Compound & Symmetry & Case & Functional & Remark & Spacing of the Ru-Ru neighbours stretched most by the load at 5% strain in tension [angstrom] & Spacing of the Ru-Ru neighbours stretched most by the load at 7.5% strain in tension [angstrom] & Spacing of the Ru-Ru neighbours stretched most by the load at 10% strain in tension [angstrom] & Spacing of the Ru-Ru neighbours stretched most by the load at 12.5% strain in tension [angstrom] & Spacing of the Ru-Ru neighbours stretched most by the load at 15% strain in tension [angstrom] & Spacing of the Ru-Ru neighbours stretched most by the load at 17.5% strain in tension [angstrom] \\
\hline
Ru & Fm-3m & in tension along [111], other stresses relaxed & DFT-r2SCAN & past the first instability in r2SCAN & 2.759 & 2.802 & 2.846 & 2.889 & 2.934 & 2.978 \\